crystal	space group	case	method	result
half-Heusler TiPtGe	F-43m, cubic	-	SevenNet-0 (machine-learned potential)	shear modulus (Hill average) 21.70 GPa; Young's modulus (Hill average) 61.91 GPa; elastic constant C11 161.2 GPa; elastic constant C12 130.6 GPa; elastic constant C44 27.42 GPa; Poisson's ratio (Hill average) 0.427
Mn1 Mo2 Ti1	F-43m, cubic	Ni substitutional on Mn (Ni_Mn), 1 in 8	PBEsol	substitution energy 0.13 eV